Compound  System  Method  Remark  Result
indium gallium oxide (amorphous, 1 In per 5 Ga)  Ga atom (bonded to 5 O; 3.16 Å from the defect) at interstitial H (charge -1; as H on metal; nearest metals Ga at 1.9 Å, In at 1.9 Å, Ga at 3.0 Å, Ga at 3.2 Å and Ga at 3.5 Å)  LAK on r²SCAN geometries  such values missed their lab check; a learned potential made the glass; usually not the lowest form at this charge  ⁷¹Ga quadrupole coupling C_Q (eQV_zz/h) 14.8 MHz
a-InGaZnO (In:Ga:Zn = 1:4:1)  Ga atom (bonded to 4 O at 1.81 to 1.89 Å) (the lower in coupling of 2 such), defect-free, quenched sample 8  LAK on r²SCAN geometries  such values missed their lab check; a learned potential made the glass  ⁷¹Ga quadrupole coupling C_Q (eQV_zz/h) -22.5 MHz
gallium zinc oxide (amorphous, 2 Ga per 1 Zn)  Ga atom (bonded to 5 O at 1.89 to 2.07 Å), defect-free, quenched sample 5  r²SCAN with semicore states  such values missed their lab check; a learned potential made the glass  ⁷¹Ga quadrupole coupling C_Q (eQV_zz/h) 9.8 MHz
gallium zinc oxide (amorphous, 5 Ga per 1 Zn)  Ga atom (bonded to 5 O; 3.47 Å from the defect) at an O vacancy with one H 2.9 Å away (charge -1; as H on metal; the missing O was bonded to 3 Ga; the metals nearest to the vacant site are Ga at 1.5 Å, Ga at 1.6 Å, Ga at 2.1 Å, Ga at 3.1 Å and Ga at 3.5 Å)  LAK on r²SCAN geometries  such values missed their lab check; a learned potential made the glass; metals trap two of the electrons  ⁷¹Ga quadrupole coupling C_Q (eQV_zz/h) 21.6 MHz
am-Ga₂O₃  Ga atom (with a share of the trapped electrons; neighbours O at 1.81, 1.92 and 1.95 Å; nearest metal Ga at 2.45 Å; 4.79 Å from the defect) at interstitial H (charge -1; as a hydroxyl; nearest metals Ga at 2.4 Å, Ga at 2.5 Å, Ga at 2.7 Å, Ga at 2.9 Å and Ga at 3.2 Å)  LAK on r²SCAN geometries  such values missed their lab check; a learned potential made the glass; metals trap two of the electrons; includes a lasting rearrangement of the glass  ⁷¹Ga quadrupole coupling C_Q (eQV_zz/h) 24.6 MHz; asymmetry parameter of the nuclear quadrupole interaction 0.61